Calculated properties

Crystal	Space group	Functional	Bulk modulus B_0 [GPa]
Hg4S2SeTe	Pmm2	PET-OMat-S (machine-learned potential)	42